Computed values

| formula | theory | theoretical minimum direct band gap [eV] | experiment |
|---|---|---|---|
| cubic gallium arsenide | PBEsol+D3 | 0.507 | band gap 1.35 eV (cubic) |